Calculated properties

Task: estimate the r²SCAN result for calcium nitride fluoride (210) [Fd3̄m, cubic] (Ca termination above Ca₂N₂F₂, from the bulk band edges).
Answer: E_vac − E_VBM 3.04 eV

Task: estimate the HSE result for the (010) surface of Rb2PdSe2 [Immm] (ending in Se over Rb2Pd, from the bulk band edges).
Answer: E_vac − E_VBM 5.43 eV

Q: What does HSE give for AlGaCu₂Te₄ (103) [I4̄2m, tetragonal] (a half-occupied layer of Cu termination above Te and Ga, from the bulk band edges)?
A: The E_vac − E_VBM is 5.06 eV.

Q: What does r²SCAN give for strontium thioaluminate (010) [Fddd, orthorhombic] (S termination above Al, from the bulk band edges)?
A: The E_vac − E_VBM is 7.31 eV.